Computed values

HSE06 hybrid DFT predicts that Cu3Ni in P4/mmm (remark: doubtful: it includes the strain energy of another functional's geometry) has a relative energy vs. the I4/mmm polymorph of 6.01 meV/atom.